| formula | symmetry | case | functional | remark | result | expt. |
|---|---|---|---|---|---|---|
| Hg₄OF₆ | P4₂/nmc, no. 137 | - | r²SCAN | - | ρ_calc 9.23 g/cm^3; ΔE vs. competing phases 2 meV atom⁻¹; cohesive energy 2.31 eV per atom | - |
| Mo₅N₆ | P6₃/mcm, no. 193 | - | r²SCAN | - | average volume per atom 10.4 Å³/atom | - |
| BaSi | Cmcm, no. 63 | spin-restricted | r2SCAN+rVV10 | - | ρ_calc 4.42 g/cm^3; cohesive energy 4.08 eV per atom; DOS at the Fermi level 0.246 per eV per atom | BaSi (Cmcm): density 4.433 g/cm³ (X-ray) |
| BP doped to 10^18.82 cm⁻³ with beryllium, grown at 1100 °C in 10^−1 bar of hydrogen with the anion chemical potential a fraction 0.3 of the way from the anion-poor to the anion-rich limit, and subsequently annealed at 700 °C | - | - | HSE (25% exact exchange, 33% in cubic BN) defect energies in mass action | - | log10 of the p-type carrier density in 1/cm³ 18.52; log₁₀(compensating charge density/cm⁻³) 13.05; log10 of the solid solubility limit in atoms/cm³ 19.06; supersaturation (μ − μ_sat) -0.132 eV | - |
| H\|Si3\|Br at −2.5% strain with 8×10¹² holes per cm² | - | - | r²SCAN | - | Stark shift ΔEg -58 meV | - |
| stack of ruthenium substrate, Co₂ film and Pt₁ capping layer at a strain of +0.5% | - | - | GGA-PBEsol | - | strain energy of the magnetic and capping layers 1.26 J m-2 | - |
| phosphorus-doped WS₂ with a dopant concentration of 10^17 cm⁻³, grown at 900 °C and anion share 0 | - | - | Our DFT code (r2SCAN) | in holes, at the solubility limit | log10 doping limit (cm⁻³) 17.99 | - |
| Ge:Ga,Sn grown at 900 °C with [Ga] = 10^19.9 cm⁻³ and [Sn] = 10^20.7 cm⁻³ | - | - | Our DFT code (r2SCAN) | - | log10 of the p-type carrier density in 1/cm³ 19.90; supersaturation (μ − μ_sat) -0.213 eV | - |
| Zr-FER (silica framework with 0 Ge) | - | - | Our DFT code (PBE-D3) | - | CH₃CN binding strength 111 kJ mol⁻¹; mass density (ρ) 1.84 g/cm^3; limiting pore aperture 4.1 angstrom | - |
| Al₂GeSiSe₆ | P1, no. 1 | - | r2SCAN+rVV10 | - | ΔHf -0.63 eV per atom | - |
| TiPt₅P | P4/mmm, no. 123 | - | r²SCAN | - | average volume per atom 15.2 Å³/atom | - |
| (0001) LaNiGe surface | P6̄m2, no. 187 | spin-restricted | r²SCAN | - | work function Φ 1.72 eV | - |
| CaCu₂S₂ | P4₂/m, no. 84 | - | r²SCAN | - | ρ_calc 3.91 g/cm^3; ΔE vs. competing phases 55 meV atom⁻¹; cohesive energy 4.22 eV per atom | - |
| 24% GaAs-alloyed GaP:Be (N_Be = 10^18.5 cm⁻³, T_growth = 950 °C, anion share = 0.5) | - | - | Our DFT code (r2SCAN) | - | log10 of the p-type carrier density in 1/cm³ 18.43; acceptor ionization energy 0.0347 eV; log10 of the solid solubility limit in atoms/cm³ 20.37; supersaturation (μ − μ_sat) -0.931 eV | - |
| Pb₂CdCl₂F₄ | I4/mmm, no. 139 | - | r2SCAN+rVV10 | - | ρ_calc 7.08 g/cm^3; ΔE vs. competing phases 12 meV atom⁻¹; cohesive energy 3.75 eV per atom | - |
| GaAs doped with Ge to 1×10¹³ cm⁻³ at a strain of +0.4% | - | - | VASP (r2SCAN) | - | binding energy (BE) 26.9 meV; ⟨r²⟩^(1/2) 3.61 nm; dopant freeze-out temperature 35.0 K | - |
| (211) CsCl-type ScRh surface | - | - | r²SCAN | - | γ_surf 1.97 J m-2 | - |
| InBr₂F | C2/m, no. 12 | - | r2SCAN+rVV10 | - | ρ_calc 4.33 g/cm^3; ΔE vs. competing phases 51 meV atom⁻¹; cohesive energy 3.19 eV per atom | - |
| Nb₅Sn₃Ge | P6₃/mcm, no. 193 | - | r²SCAN | - | net magnetic moment μ 0.00 μ_B/atom | - |
| magnesium-doped GaAs with a dopant concentration of 10^16.62 cm⁻³, grown at 600 °C and anion share 0 | - | - | VASP (PBEsol with hybrid band edges) | - | log10 of the p-type carrier density in 1/cm³ 16.61; acceptor ionization energy 0.0203 eV; supersaturation (μ − μ_sat) -0.337 eV | - |
| ZnInGaS₄ | I4̄, no. 82 | - | r2SCAN+rVV10 | - | ΔHf -0.85 eV per atom | - |
| CuBeBr₃ | C222, no. 21 | - | HSE | - | calculated direct band gap 3.97 eV | - |
| chalcopyrite MgSiP2 | I-42d | - | HSE | - | calculated direct band gap 2.00 eV | band gap 2.03 eV (chalcopyrite, 298 K, pseudodirect, E perpendicular to c, photoconductivity) |
| Cs₂NaHoCl₆ | Fm3̄m, no. 225 | - | HSE | 4f levels left out | calculated direct band gap 6.64 eV | - |
| BaCo2Ge2 | I4/mmm | (001) surface, no spin | r²SCAN | - | γ_surf 0.84 J m-2 | - |
| CeThN₂BrCl | P4mm, no. 99 | - | r²SCAN | - | average volume per atom 20.1 Å³/atom | - |
| Ba₃La₃Rh₁₁ | P3m1, no. 156 | - | GGA-PBE | - | average volume per atom 21.2 Å³/atom | - |
| HfO2: monoclinic HfO2 with 1 O and 2 Ta added, and 2 Hf removed, in charge state +1, structure 02d755 | - | - | Our DFT code (PBEsol) | - | E − E_start 0.05 eV | - |
| ThRu₃Si₂ | P6/mmm, no. 191 | compare: mixture | LDA against the same mixture | - | LDA energy relative to the mixture of competing phases 47 meV atom⁻¹ | - |
| In2O3: In2O3 with 1 N and 2 Sn added, and 2 In removed, in charge state +1, structure 574de1 | - | - | r²SCAN | - | E − E_start -0.47 eV | - |
| GaAs doped to 10^16.4 cm⁻³ with beryllium, grown at 600 °C in 10^−1 bar of hydrogen with the anion chemical potential a fraction 0.2 of the way from the anion-poor to the anion-rich limit, and subsequently annealed at 400 °C | - | - | VASP (PBEsol with hybrid band edges) | - | log10 of the p-type carrier density in 1/cm³ 16.39; acceptor ionization energy 0.0202 eV; log10 of the solid solubility limit in atoms/cm³ 19.02; supersaturation (μ − μ_sat) -0.910 eV | - |
| TiNb3Ni12 | Pmm2 | - | r²SCAN | - | ρ_calc 8.99 g/cm^3; ΔE vs. competing phases 15 meV atom⁻¹; cohesive energy 5.30 eV per atom; DOS at the Fermi level 0.68 per eV per atom | - |